Computed values

Pb3CdS2Se2 in R-3m was studied in DFT-LDA, where its energy of formation equals -0.54 eV/atom.
Within DFT-LDA, Mo2N4TaW in Amm2 (remark: doubtful: it includes the strain energy of another functional's geometry) is found to have an energy of formation of -0.90 eV/atom.
Within DFT (PBEsol), Lu3Pd6AgAu2 in C2/m is found to have an energy of formation of -0.84 eV/atom.
Within PET-OMAD-S (machine-learned potential), GeSi3Sn2 in I-4m2 is found to have an energy of formation of 0.12 eV/atom.
Within BEEF-vdW, Ti2PtLiIn2 in P-6m2 is found to have an energy of formation of -0.27 eV/atom.
Within MACE-MPA-0 (machine-learned potential), TaNbAs4 in Cm is found to have an energy of formation of -0.51 eV/atom.
Ge5S2Se2Te in R3m was studied in revTPSS (remark: doubtful: it includes the strain energy of another functional's geometry), where its energy of formation equals -0.20 eV/atom.
CaIrZn in Imma was studied in HSE06 hybrid DFT, where its energy of formation equals -0.42 eV/atom.
Within DFT (PBEsol), CdMg2P2 in P3m1 is found to have an energy of formation of -0.45 eV/atom.
C2HfTa2 in Immm was studied in HSE06 hybrid DFT, where its energy of formation equals -0.82 eV/atom.
HgMoN2 in P6_3mc was studied in PET-OMat-S (machine-learned potential), where its energy of formation equals 0.09 eV/atom.
Within HSE06 hybrid DFT, Al3B2P5 in R3m (remark: doubtful: it includes the strain energy of another functional's geometry) is found to have an energy of formation of -0.34 eV/atom.